First-principles data

1. TiPbBaO$_4$ (I4mm): PBEsol (remark: doubtful) conduction-band effective mass 0.67 m0
2. MgZnO2 (P3m1), -2% biaxial strain in the (0001) plane: rigid-ion Morse (force field) cell volume per atom 12 Å³/atom
3. GeTiO$_3$, free-standing 2D crystal: r²SCAN calculated minimum direct energy gap 2.273 eV
4. Ti$_2$ZrN$_3$ (Immm), -3% uniaxial strain along [010]: RPBE density of states within about 0.2 eV of the Fermi energy 0.414 states/eV per atom
5. Ni$_9$Cr$_2$Ti$_7$ (P$\bar{3}$): PBE cell volume per atom 13 Å³/atom
6. CaTiO3 (P4mm): RPBE+U (remark: doubtful: it relaxed to a cell whose proportions differ from the given one's by over 8%) static k value 17 [measured: CaTiO3 (Pnma): static permittivity = 175 (ceramic, microwave frequency)]
7. In2NAs (R3m): PBEsol density of states within about 0.2 eV of the Fermi energy 0.189 states/eV per atom, mean Fermi velocity ⟨v$_F$⟩ 3.811 10⁵ m/s
8. Ge$_3$HfO$_8$ (C2/m): PBE formation energy per atom -2.0 eV/atom